Simulation summary

Q: What does DFT-r2SCAN give for monoclinic Ca5Si2N6 (space group C2/c)?
A: The hull distance is 0.0 meV per atom, the cohesive energy per atom is 5.08 eV per atom and the calculated density is 3.07 g/cc.